1T-NbSe2: theory against experiment

Lattice constant a. Calculations give 3.525 Å with rVV10, 3.482 Å with r2SCAN+D3(BJ), 3.489 Å with r2SCAN+rVV10 and 3.425 Å with PBE+D3(BJ). Experiment gives 3.53 Å (CdI2 type, listed with 1050 C).

Lattice constant c. Calculations give 6.244 Å with r2SCAN+D3(BJ), 6.105 Å with PBE+D3(BJ), 6.28 Å with r2SCAN+rVV10 and 6.326 Å with rVV10. Experiment gives 6.29 Å (CdI2 type, listed with 1050 C).